DFT results

[PBEsol + Boltzmann transport with a constant relaxation time] cubic intermetallic La3Ga (Pm-3m), r2SCAN-relaxed structure (remark: the same calculation in r2SCAN missed its lab check on Hall coefficients for a constant mean free path; the lattice has imaginary phonons at 295 K in one or more functionals): ordinary Hall coefficient R_0 in the weak-field limit at 295 K (negative for electron-like carriers) = -0.448 ×10⁻¹⁰ m³/C
[r²SCAN-D4//ωB97X-D3(BJ)] gas-phase dissociative ionization e⁻ + InMe2(dmae) → InMe2 + dmae⁺ (rearranged) + 2 e⁻, dmae: 2-dimethylaminoethoxo (remark: not checked against measurements): thermodynamic threshold (T = 0 K) = 8.87 eV
[transition-state theory on rev-vdW-DF2//r²SCAN+rVV10] amorphous HfO2 surface of 6.7 OH/nm² carrying the O-MoO2Cl* product of the MoO2Cl2 step O-H* + MoO2Cl2 → O-MoO2Cl* + HCl, reaction MoO2Cl* + H2 → MoHO2* + HCl, 10 Pa gas pressure, 1.19 nm² cell (remark: not checked against measurements; no saddle was found; one patch of a glass that a learned potential made): log10 of the reaction probability per surface collision at 250 °C = -14.5
[GGA-PBEsol] the coincidence interface of Ir(111) with O-terminated α-quartz SiO2(0001), matched at 13:4 surface cells, rotated by 13.9°, SiO2 strained by -0.4% and -0.4% (remark: not checked against measurements; an idealized interface; the partner has distorted; the bare oxygen-rich face may have a lower form): W_cl inside Ir (interfacial Ir layer stays attached) = 5.64 J/m²
[optB88-vdW//rev-vdW-DF2] surface reaction cyclo[CH(O)CH2CH2CHCHCH](ads) → cyclo[CCH(O)CH2CH2CHCH](ads) + H(ads) on Ru(10-11) (remark: not checked against measurements): ΔE_rxn (species adsorbed separately) = -0.18 eV
[HSE] alpha-Al2O3 (R-3c), interstitial Fe, charge +3, spin 1/2, about Ci symmetry, nucleus: Al with 6 O at 1.80 to 2.10 Å, 2.85 Å from the atom with the most spin, mean of 2 alike, the higher in isotropic coupling's size of 2 such: e²qQ/h of ²⁷Al = -3.06 MHz, η_EFG = 0.60, N↑ − N↓ in the atom's Voronoi cell = 0.002 electrons, s-orbital spin population in the atom's PAW sphere = 0.001 electrons, site-projected net spin of p character (PAW sphere) = 0.001 electrons
[r²SCAN+rVV10] chlorine-passivated germanium (110) surface, reaction P(SiH3)3(g) + Cl* → P(SiH3)2* + SiH3Cl(g) (exchange with a surface group; the two bonds swap partners) at a surface Ge atom, 1.36 nm² simulation cell (remark: not checked against measurements; includes a rearrangement after desorption; includes the strain of a crowded layer): E_des of the gaseous product = -1.87 eV
[PW6B95-D3(BJ)//ωB97X-D3(BJ)] gas-phase abstraction Ta((CH3)3CN)(N(CH3)2)3 + H → Ta(CH3C(CH2)(CH3)N)(N(CH3)2)3 + H2 (remark: the same calculation in ωB97M-V missed its lab check on transition metals' reaction enthalpies): ΔH_r(T = 298 K) = -4.7 kJ/mol
[PBE0-D3(BJ)] gaseous SnCl3(OMe): magnitude of the dipole moment = 1.49 D, HOMO level = -8.74 eV, calculated H-L gap = 5.98 eV, ZPE correction to the electronic energy = 118.9 kJ/mol, S° at T = 298 K = 418 J/(mol K), calculated harmonic wavenumber of the strongest IR absorption band = 1086 1/cm
[PBEsol on HSE06 geometries] wurtzite AlN (P63mc), As on Al's site, charge +1, spin 1/2, about Cs symmetry (remark: this charge is never the stable one): summed spin population Σρ(Al) = 0.10 electrons, summed spin population Σρ(As) = 0.21 electrons, summed spin population Σρ(N) = 0.69 electrons
[harmonic free energies on RPBE//rev-vdW-DF2] Hf/N-terminated HfN(100) with an adlayer of N atoms, periodic surface cell of 1.03 square nanometres (remark: not checked against measurements; rough, and ignores reactions): coverage in equilibrium with 10 Pa of N2 at 200 °C = 0.0 per nm², coverage in equilibrium with 10 Pa of N2 at 300 °C = 0.0 per nm², coverage in equilibrium with 10 Pa of N2 at 400 °C = 0.0 per nm²
[r²SCAN+rVV10] Mo(110) with 7.2 × 10¹⁴ Cl atoms/cm² adsorbed onto its 0.5 ML (2×1) phase of threefold-hollow O, in-plane supercell area: 1.12 nm2 (remark: a rebuilt layer, which a real surface needn't reach): q_Mo from Bader analysis before modification, averaged over surface Mo that will bond to 1 added Cl = 0.49 e, mean Bader charge of surface Mo bonded to 1 added Cl, after modification = 0.81 e, mean length of the intact back bonds to Mo, O before the modification (surface Mo bonded to 1 Cl of the added atoms) = 2.602 Å, mean length of the intact back bonds to Mo, O after the modification (surface Mo bonded to 1 Cl of the added atoms) = 2.620 Å
[RPBE//r²SCAN+rVV10] bare bixbyite In2O3(111), reaction In* + AlCl3(g) → [1 Al in In's place]* + InCl3(g) at a top In atom (originally bonded to 5 O), 1.78 nm² cell (remark: not checked against measurements): energy change of the conversion reaction = -1.10 eV
[transition-state theory on RPBE with r²SCAN+rVV10's prefactor] one adsorbed Ag atom at a B-type step (triangular, {111}-like step face) on Ag(111) (remark: the same calculation in r2SCAN+rVV10 missed its lab check on barriers; the prefactor is assumed, and may be tenfold off): exchange rate per path for step descent at 25 °C = 9.2e+08 s⁻¹, exchange rate per path for step descent at 100 °C = 4e+09 s⁻¹, exchange rate per path for step descent at 250 °C = 2.1e+10 s⁻¹, exchange rate per path for step descent at 400 °C = 5.3e+10 s⁻¹
[r²SCAN+rVV10] a-SiO2 with an OH site density of 4.1 sites/nm², HfCl4 adsorbed, 1.45 nm² periodic slab model (remark: one patch of a glass that a learned potential made; the slab has a lower form): d(Hf_ads–O_surf), shortest = 2.32 angstrom, d(Cl_ads–H_surf), shortest = 2.36 angstrom, relative lengthening of the molecule's most elongated Hf-Cl bond upon adsorption = 6 %, net charge of the adsorbed molecule by Bader charge analysis = -0.04 e
[r²SCAN ΔSCF on r²SCAN+rVV10 geometries] bare C54-TiSi2(001), N atom (in C2H6NSn; bonded to 2 C and Sn) of reacted Sn(NMe2)4 (split into C2H6NSn (on Si and Ti), 2 × C2H6N (on Ti) and C2H6N (on Si)), coverage 0.64 per nm² (remark: its lab check passed, but had no case like this; the thin slab distorts; the surface is metastable, as it has a lower form; other products may be lower): BE(N 1s) relative to the Fermi edge with single-line experimental calibration = 397.80 eV
[r²SCAN] elemental silicon, vacancy, N↑ − N↓ equivalent to 0 μB at q = +2 and 1 μB at q = +1 (remark: one charge would lose its carrier to a band; may be wrong, to judge by measurements): mass-weighted lattice relaxation ΔQ between the +2 and +1 charge states = 1.59 amu^½ Å, largest atomic displacement between the +2 and +1 charge states = 0.13 angstrom
[r²SCAN+rVV10 with HSE06 band edges] trigonal tellurium (P3_121), Sb at a substitutional site (remark: this method missed its lab check): most positive thermodynamically stable charge state = 0.00 e, minimum stable charge state = -1 e
[DD-PBE0] interstitial H in amorphous InGaZnO4 of low density (5.24 g/cm³) (remark: a learned potential made the glass; not checked against measurements; in r2SCAN it would probably ionise first at some sites): lowest single-hop barrier, standard deviation over sites (q = -1, H moves among the metals) = 0.29 eV
[r²SCAN + T-matrix and Boltzmann transport] cubic carbon (Fd-3m), Fe interstitial, charge q = 0, 2S = 2, n_def = 1×10²⁰ cm⁻³ (remark: this method missed its lab check; leaves out scattering by the defect's spin or reorientation): lattice thermal conductivity κ_L at 300 K for a boundary mean free path of 20 nm = 53.6 W/m-K, lattice thermal conductivity κ_L at 300 K for a boundary mean free path of 100 nm = 116 W/m-K, lattice thermal conductivity κ_L at 300 K for a boundary mean free path of 1000 nm = 187 W/m-K
[ωB97M-V/SMD//B3LYP-D4 with no outer waters] [Ru(C4H5O4)(OH)(H2O)4]+ (solvent: water), octahedral, doublet, ligand bound by 1 carboxyl O, protonated at carboxyl O; ligand, in any protonation state: succinate: IAO charge on Ru = 1.34 e, intrinsic atomic orbital charge on the succinate ligand = -0.52 e, mean IAO partial charge on the H₂O ligands = 0.16 e, hydroxide ligand IAO charge = -0.47 e, charge of the most positive hydrogen atom in the intrinsic atomic orbital basis = 0.447 e, spin population at the Ru center = 0.86
[RPBE//rev-vdW-DF2] reaction cyclo[CCCHCHCH]* → CHCHCHCC* on Al-terminated θ-CuAl2(001) (remark: the surface itself rearranges): E_a from the adsorbed reactant = 1.70 eV
[r²SCAN on HSE06 geometries] α-quartz GeO2 (P3121), vacancy of O next to a vacancy of O, charge -1, spin 1/2, about C2 symmetry, nucleus: O with 2 Ge at 1.71 to 1.83 Å, 1.83 Å from the atom with the most spin, mean of 2 alike: ¹⁷O nuclear quadrupole coupling e²Qq/h = -7.27 MHz, N↑ − N↓ in the atom's Voronoi cell = 0.019 electrons
[scalar-relativistic MP2] an isolated pair of neutral Ga and Mo atoms, lowest electronic state found, relative to the separate atoms (remark: not checked against measurements): interatomic potential energy U(r) at r = 1.6 Å = 9.947 eV, interatomic potential energy U(r) at r = 1.8 Å = 3.971 eV, interatomic potential energy U(r) at r = 2 Å = 1.158 eV, interatomic potential energy U(r) at r = 2.2 Å = -0.085 eV, interatomic potential energy U(r) at r = 2.4 Å = -0.698 eV
[PBE0-D3(BJ)//ωB97X-D3(BJ)] electron-impact cracking of HfF2 gas to HfF⁺ + F + 2e⁻ (remark: not checked against measurements; the spin-orbit correction may lower a closed shell slightly too much): thermodynamic threshold (T = 0 K) = 13.70 eV
[harmonic transition-state theory on optB88-vdW//rev-vdW-DF2] the reaction SiBr2I* → SiBrI* + Br* on Si-terminated Mo5Si3(110) (remark: the same calculation in rev-vdW-DF2 missed its lab check on barriers; the saddle has no imaginary mode on a rigid slab): 200 °C forward rate constant, log10(k/s⁻¹) = 9.0, 300 °C forward rate constant, log10(k/s⁻¹) = 9.6, 400 °C forward rate constant, log10(k/s⁻¹) = 10.0, log10 of the backward rate constant in site⁻¹ s⁻¹ at 300 °C and unit coverages = 1.4
[B2GP-PLYP-D3(BJ)//ωB97X-D3(BJ)] the gas-phase dissociative ionization e⁻ + Mg(NH2)(OiPr) → Mg(NH2)⁺ + OiPr + 2 e⁻ (remark: not checked against measurements): thermodynamic threshold (T = 0 K) = 11.31 eV
[r²SCAN+rVV10] zinc blende GaN with La on 8.33% of the cation sites, stress-free, one quasi-random Ga44La4N48 cell: effective coordination number of Ga = 4.0, mean bond length of gallium atoms = 1.956 angstrom, effective coordination number of La = 4.0, mean bond length of lanthanum atoms = 2.325 angstrom, effective coordination number of N = 3.8, mean bond length of nitrogen atoms = 1.961 angstrom
[rev-vdW-DF2//r²SCAN+rVV10] SrF2(s) (Fm-3m), etch reaction SrF2(s) + Hacac(g) → SrF(acac)(g) + HF(g) (remark: only r2SCAN+rVV10 has a lab check's verdict): ΔE_rxn per atom removed (overall reaction) = 3.78 eV
[RPBE//r²SCAN+rVV10] (0001) surface of LaF3, reaction La* + 3 F* + 2 H2(g) → La vacancy + LaH2F(g) + 2 HF(g) at a top La atom (originally bonded to 9 F), in-plane supercell area: 1.33 nm2 (remark: r2SCAN+rVV10 missed its lab check on which materials etch): ΔE_rxn per atom removed (overall reaction) = 7.90 eV
[HSE06 on r²SCAN+rVV10 geometries] wurtzite GaN with Sc on 41.7% of the cation sites, with the dopants filling whole columns along c, stress-free, Ga28Sc20N48 cell, lowest unconstrained path found for polarization reversal in 48 formula units: calculated bandgap (at the transition state) = 3.43 eV
[rev-vdW-DF2//r²SCAN+rVV10] clean W(110) surface, bis(ethylbenzene)molybdenum adsorbed on a full inhibitor layer of trimethoxy(propyl)silane (bound by Si(nPr)(OMe)3 → SiC5H13O2* + CH2O* + ½ H2; 2.0 per nm²), 1.48 nm² periodic slab model (remark: not checked against measurements; the reference layer relaxed to a lower form): molecular adsorption energy (negative if bound) = -0.77 eV